Simulation summary

- monoclinic ZrO₂ in No. 14, defect pair of a Si-for-Zr substitution and a C-for-O substitution, charge -1, spin 1/2, on the O site with 4 Zr at a mean 2.21 Å, about C1 symmetry, nucleus: Zr with 6 O at 2.07 to 2.31 Å and 1 C at 2.57 Å, 2.57 Å from the atom with the most spin: DD-PBE0 on HSE06 geometries (remark: this charge is never the stable one; the isotropic part is numerically unsure by about 3 MHz; the isotropic part lacks core polarization) isotropic ⁹¹Zr hyperfine coupling a -11.9 MHz